- chromium(III) tantalate(100) slab (Cmmm, orthorhombic), 6.5 Å thin film: vdW-DF-C09 DOS near E$_{F}$ (about ±0.2 eV) 0.455 states/eV per atom, spin polarization ratio near the Fermi energy 54.61 %, highest spin moment of any atom 2.430 Bohr magnetons